DFT results

Calculations on a free-standing 2D crystal of In4TeSeS2 (space group No. 6) (2 layers) with r2SCAN+D3(BJ) (remark: doubtful) yield an electron affinity of 4.77 eV.
With PBEsol, we obtain for the (0001) surface of ilmenite-type LiNbO3 (space group R-3) (9.5 Å film) an electron affinity of 2.73 eV. When LiNbO3 (R3c) is measured, the electron affinity is 1.5 eV.